First-principles data

Q: What does r2SCAN meta-GGA give for the Ga_As–S_As center in gallium arsenide (GaAs) (charge +1, Cs symmetry) (remark: the ground state's spin is unsure)?
A: The mean distance from S to 4 Ga neighbours (for the defect's S, 64-site cell, one k-point) is 2.471 Å and the net spin moment is 2 μB.